When NaLaTi2O6 in P4/mmm is calculated with PBE+U (remark: doubtful), the CBM effective mass is 0.66 m₀. When In3AlP3As in P3m1 (under uniaxial strain of -0.75% in the [0001] direction) is calculated with GLLB-SC, the CBM effective mass is 0.11 m₀. We ran DFT (PBE) on Mg2TiSnO6 in R3 and found that its CBM effective mass is 0.62 m₀. We ran DFT (PBE) on NaLiSbNbS6 in R3 and found that its CBM effective mass is 0.34 m₀.